Simulation summary

r2SCAN+rVV10 with HSE06 band edges run on AcCl₃(101̄0) with a Cu(111) overlayer (remark: this method failed a lab check: a barrier's change between two metals on one substrate) finished: electron injection barrier = 2.10 eV, hole injection barrier = 4.17 eV
r2SCAN+rVV10 run on ZnGeAs₂(100) with a tetragonal BaTiO₃(100) overlayer, lattice match 2 finished: d_min (film–substrate) = 1.77 Å
r2SCAN+rVV10 run on Cmcm CrB(010) on Fm-3m YSb(100) finished: work of separation W_sep = 2.47 J/m2, d_min (film–substrate) = 2.63 Å, contact potential = 0.148 eV
r2SCAN+rVV10 run on Fm-3m Pt(100) on P63/mmc Ti3Al(10-10), fit 4 finished: work of separation W_sep = 6.33 J/m2, d_min (film–substrate) = 2.46 Å, contact potential = 2.28 eV
r2SCAN run on LuSi on a SiGe(001) substrate finished: specific interface energy γ_i = 0.872 J/m2
r2SCAN+rVV10 run on TiC(100) with a Cr₅B₃(112) overlayer finished: work of separation W_sep = 3.94 J/m2, d_min (film–substrate) = 1.63 Å, contact potential = 0.419 eV
a dielectric-dependent hybrid + SOC run on junction between BaₓPb₁₋ₓTiO₃ (x = 0.5) and KₓNa₁₋ₓNbO₃ (x = 0.5) on KSbO₃(001) (remark: this method failed a lab check: barrier for electrons) finished: CBO (K₀.₅Na₀.₅NbO₃ − Ba₀.₅Pb₀.₅TiO₃) = -0.343 eV
r2SCAN+rVV10 run on monoclinic HfZrO₄(102) [ferroelectric hafnia (210)] with a Mg₃P₂O₈(011) overlayer, lattice match 2 finished: work of separation W_sep = 1.32 J/m2, d_min (film–substrate) = 1.96 Å, interface dipole Δ = 0.177 eV
r2SCAN+rVV10 with HSE06 band edges run on film of Au(111) on antifluorite-type Li₂O(111) finished: electron injection barrier = 5.42 eV
r2SCAN+rVV10 with HSE06 band edges run on R-3m LaCuO2(11-20) on P63/mmc MoTe2(0001), fit 2 finished: VBO (LaCuO₂ − MoTe₂) = -0.238 eV, CBO (LaCuO₂ − MoTe₂) = 2.37 eV
r2SCAN+rVV10 run on BaHBr(001) with a Bi₃Se₄(0001) overlayer (remark: this method failed a lab check: work of separation) finished: work of separation W_sep = 0.193 J/m2
r2SCAN+rVV10 run on Co₂Si(001) with a Re(0001) overlayer finished: work of separation W_sep = 4.98 J/m2, d_min (film–substrate) = 2.41 Å, contact potential = 0.311 eV
r2SCAN+rVV10 run on KTbS₂(101̄1) with a hexagonal Co(101̄0) overlayer finished: d_min (film–substrate) = 2.23 Å, interface dipole Δ = 1.98 eV
r2SCAN+rVV10 with HSE06 band edges run on Pm-3m HfRu(111) on Pnma InSbS3(001) (remark: this method failed a lab check: a barrier's change between two metals on one substrate) finished: electron injection barrier = 0.144 eV, hole injection barrier = 2.01 eV
r2SCAN+rVV10 with HSE06 band edges run on rhombohedral Al₂O₃(0001) with a Pt(111) overlayer (remark: this method failed a lab check: a barrier's change between two metals on one substrate) finished: electron injection barrier = 4.92 eV, hole injection barrier = 3.28 eV
r2SCAN+rVV10 run on P63/mcm Ta5N6(10-12) on R-3c Ni3C(01-12) finished: work of separation W_sep = 3.37 J/m2, d_min (film–substrate) = 1.80 Å, contact potential = -1.15 eV